Mg-doped polar orthorhombic Hf0.5Zr0.5O2 (Pca2₁) with Mg on 6.25% of cation sites and charge-compensating vacancies on 3.12% of O sites, lattice-matched to the polar phase's (001) plane under +2% biaxial strain, own minimum-energy orientation, cation disorder from a single Hf15Zr15Mg2O62 SQS by r²SCAN+rVV10 -> mean Bader charge of Mg 1.77 e, mean Bader charge of Hf 2.73 e, mean Bader charge of Zr 2.69 e, mean Bader charge of O -1.37 e